crystal & symmetry & system & method & remark & result \\
\hline
(11-20) RhSn surface & P6$_3$/mmc, #194 & 7.8-Å-thick slab & LDA & doubtful: it includes the strain energy of another functional's geometry & surface energy γ 1.6 J m-2 \\
Sr$_2$Fe$_3$O$_3$S$_2$ & Pbam, #55 & - & GGA-PBEsol & - & cell parameter a 7.164 Å; lattice parameter b 10.03 Å; cell parameter along the c axis 3.910 Å \\
Sn$_4$GeS$_5$Se$_5$ & - & neutral vacant sulfur site (site 2 of 5) in a sheet, 30-atom simulation cell & N12 & doubtful & conduction band minimum below the vacuum level 5.0 eV \\
RhAg2F8 & C2/m & (100) surface, 4.8 Å film & r²SCAN & - & density of states N(E) averaged over approximately E$_F$ ± 0.2 eV 0.331 states/eV per atom; spin polarization ratio near the Fermi energy -91.93 %; largest on-site spin moment 1.084 Bohr magnetons \\
NiSi2 & Fm-3m & V substituting for Si, 2.5% V & r²SCAN & - & cell parameter a 5.386 Å; average of the 4 shortest interatomic distances from the doping site 2.462 Å; per-atom volume change ΔV/V$_0$ 0.138 % \\
Pt$_4$Si & P4/nmm, #129 & - & HSE & - & theoretical energy band gap 0.0 eV \\
ScPt$_7$ & Fm-3m, #225 & neutral oxygen in an interstitial position, supercell of 32 atoms, under platinum-rich conditions & r2SCAN+D3(BJ) & - & defect formation enthalpy ΔH$_f$ 0.9 eV \\
Sc$_5$GeSe$_5$ & C2/m, #12 & - & HSE & - & density of states N(E) averaged over approximately E$_F$ ± 0.4 eV 0.197 states/eV per atom \\
Ga2PdSc4Zn & - & (11-20) slab, about 9 Å thick ({110} on the underlying cubic axes) & vdW-DF3-opt1 & - & electron work function 3.8 eV \\
Nb$_5$Mo$_4$Ru & P4/mmm, #123 & - & GGA-PBEsol & - & density of states N(E) averaged over approximately E$_F$ ± 0.2 eV 0.576 states/eV per atom; G$_{VRH}$ 89.90 GPa; Young's modulus (Voigt–Reuss–Hill average) 239.3 GPa; elastic modulus C$_{11}$ 405.3 GPa; elastic modulus C$_{12}$ 156.5 GPa; elastic modulus C$_{13}$ 147.0 GPa \\
Hf3ZrNi6 & Cm & - & GGA-PBEsol & - & density of states N(E) averaged over approximately E$_F$ ± 0.4 eV 0.935 states/eV per atom; mixing energy relative to Zr$_2$Ni$_3$ and Hf$_2$Ni$_3$ in the Cmce structure 0.152 meV/atom \\
MgLaAg2 & P63/mmc & (10-10) surface, 4.2 Å film & TM & - & density of states N(E) averaged over approximately E$_F$ ± 0.2 eV 0.933 states/eV per atom \\